First-principles data

* Cu2SiO3(SeO3) in P-1: r2SCAN+rVV10 crystallographic density D_x 4.29 g/cm3, formation energy with respect to competing phases 55 meV/atom, atomization energy per atom 4.73 eV per atom
* Ga2SnO3 in #10: r2SCAN+rVV10 crystallographic density D_x 6.35 g/cm3, formation energy with respect to competing phases 49 meV/atom, atomization energy per atom 4.75 eV per atom, DOS at the Fermi level 0.10 per eV per atom
* SbF3 in #40: r2SCAN meta-GGA crystallographic density D_x 4.52 g/cm3, formation energy with respect to competing phases -81 meV/atom, atomization energy per atom 3.78 eV per atom; vs measured: density = 4.379 g/cm³ (orthorhombic, 294 K), cohesive energy = 3.66 eV per atom (heats of formation)
* Pt2TeSe4 in C2/m, no spin: r2SCAN+rVV10 crystallographic density D_x 8.72 g/cm3, atomization energy per atom 4.01 eV per atom, DOS at the Fermi level 0.096 per eV per atom
* MgThN2 in #62: r2SCAN meta-GGA crystallographic density D_x 8.50 g/cm3, atomization energy per atom 5.77 eV per atom
* Ga3WN5 in Cmc21: r2SCAN meta-GGA crystallographic density D_x 6.01 g/cm3, formation energy with respect to competing phases 141 meV/atom, atomization energy per atom 4.94 eV per atom
* Ca4Mg3H14 in P-62m: r2SCAN meta-GGA crystallographic density D_x 1.79 g/cm3, formation energy with respect to competing phases 1 meV/atom, atomization energy per atom 2.70 eV per atom
* tetragonal Mo2B: r2SCAN meta-GGA crystallographic density D_x 9.24 g/cm3, atomization energy per atom 6.14 eV per atom, DOS at the Fermi level 0.66 per eV per atom; vs measured: density = 9.31 g/cm³ (CuAl2 type, X-ray density)
* MoNiIrSi2 in #62: r2SCAN meta-GGA crystallographic density D_x 10.18 g/cm3, atomization energy per atom 5.68 eV per atom, DOS at the Fermi level 0.502 per eV per atom
* TaNbSb2 in P21/m: r2SCAN+rVV10 crystallographic density D_x 10.16 g/cm3, formation energy with respect to competing phases 74 meV/atom, atomization energy per atom 5.40 eV per atom, DOS at the Fermi level 0.36 per eV per atom
* Ni4Pd11ZnSe2 in #47: r2SCAN meta-GGA crystallographic density D_x 10.10 g/cm3, formation energy with respect to competing phases 111 meV/atom, atomization energy per atom 3.98 eV per atom, DOS at the Fermi level 0.73 per eV per atom
* ordered In0.8Al0.2N in #82: r2SCAN meta-GGA crystallographic density D_x 6.42 g/cm3, formation energy with respect to competing phases 32 meV/atom, atomization energy per atom 4.09 eV per atom
* Fe3Co4Ga in #229: r2SCAN meta-GGA crystallographic density D_x 8.56 g/cm3, formation energy with respect to competing phases 20 meV/atom, atomization energy per atom 4.69 eV per atom, DOS at the Fermi level 0.18 per eV per atom
* SrAgAl in #12: r2SCAN meta-GGA crystallographic density D_x 4.87 g/cm3, formation energy with respect to competing phases -2 meV/atom, atomization energy per atom 3.05 eV per atom, DOS at the Fermi level 0.43 per eV per atom
* CrNiSi2 in P21/m: r2SCAN meta-GGA crystallographic density D_x 5.49 g/cm3, formation energy with respect to competing phases 166 meV/atom, atomization energy per atom 4.58 eV per atom, DOS at the Fermi level 0.23 per eV per atom
* Th2Mn2In in Cmmm: r2SCAN meta-GGA crystallographic density D_x 9.38 g/cm3, formation energy with respect to competing phases 47 meV/atom, atomization energy per atom 4.29 eV per atom, DOS at the Fermi level 0.91 per eV per atom
* Cu2PtRuO5 in #65: r2SCAN meta-GGA crystallographic density D_x 8.07 g/cm3, atomization energy per atom 4.54 eV per atom, DOS at the Fermi level 0.333 per eV per atom
* MgSc3GeN5 in #10: r2SCAN meta-GGA crystallographic density D_x 4.35 g/cm3, formation energy with respect to competing phases 79 meV/atom, atomization energy per atom 5.68 eV per atom
* CoFe3In3SnO12 in #36: r2SCAN+U crystallographic density D_x 6.18 g/cm3, formation energy with respect to competing phases 29 meV/atom
* spinel Y2MgTe4: r2SCAN meta-GGA crystallographic density D_x 4.80 g/cm3, formation energy with respect to competing phases 10 meV/atom, atomization energy per atom 4.23 eV per atom
* AlHf2O3 in #51: r2SCAN meta-GGA crystallographic density D_x 8.00 g/cm3, formation energy with respect to competing phases 77 meV/atom, atomization energy per atom 7.04 eV per atom, DOS at the Fermi level 0.09 per eV per atom
* AgTiVO5 in #19: r2SCAN meta-GGA crystallographic density D_x 4.53 g/cm3, formation energy with respect to competing phases 56 meV/atom, atomization energy per atom 5.65 eV per atom
* Cd3Pt(OH)6F2 in #12: r2SCAN+rVV10 crystallographic density D_x 5.01 g/cm3, formation energy with respect to competing phases 110 meV/atom, atomization energy per atom 3.62 eV per atom
* SrSn2Se5 in P21/m: r2SCAN meta-GGA crystallographic density D_x 5.29 g/cm3, formation energy with respect to competing phases 46 meV/atom, atomization energy per atom 3.49 eV per atom